Simulation summary

Crystal & Symmetry & Case & Method & Result \\
\hline
hexagonal Hf$_3$TaWSi$_3$N & P6$_3$22 & (10-11) surface plane & r2SCAN meta-GGA & surface energy γ 2.4 J m-2 \\
Ti8O2N3 & C2/m & - & r2SCAN meta-GGA & V/N 11 Å³/atom \\